Simulation summary

Compound & Symmetry & Case & measured & Method & Remark & Mean electron effective mass [m_e] \\
\hline
monoclinic PbSi2N4 & P2_1/m & - & - & DFT-PBEsol & - & 0.41 \\
hexagonal Sc2LuAlO6 & P-6m2 & - & - & DFT-PBEsol & - & 0.59 \\
GaAl3O6 & R3 & +1.8% shear strain between [11-20] and [0001] & - & DFT-PBE & - & 0.38 \\
cinnabar mercury telluride & - & - & HgTe (phase not stated): electron mass 0.031 m_e (4.4 K, interband magnetoabsorption) & GLLB-SC & - & 0.46 \\
hexagonal Cs3AgO & P6_3/mmc & -2% biaxial strain in the (10-10) plane & - & DFT-PBEsol & doubtful & 0.54 \\
SrSeO4 & F-43m & on the lattice of BaSeO4 & - & DFT-PBEsol & - & 0.42 \\
rhombohedral Mg2CdZn2O5 & R3m & - & - & mBJ & - & 0.52 \\
WSSe & - & sheet & - & vdW-DF-C09 & - & 0.49 \\
cubic VCoSi & F-43m & - & - & DFT-PBEsol & - & 0.34 \\
PbSrTi2O6 & Amm2 & - & - & revPBE & doubtful & 1.00 \\
tetragonal GaBP2 & P-4m2 & - & - & revPBE+D3(BJ) & - & 0.36 \\
monoclinic InGaS2 & Pm & - & - & PBE+D3 & - & 0.18 \\
TiRuTe & F-43m & on the lattice of TiFeTe & - & DFT-PBEsol & - & 0.55 \\
monoclinic LaScInBiO6 & Pm & - & - & DFT (LDA) & doubtful & 1.41 \\
monoclinic Si5GeN8 & Pm & +1.2% uniaxial strain along [010] & - & DFT-PBEsol & - & 0.49 \\
K5SeCl3 & P-62m & - & - & revPBE & - & 0.53 \\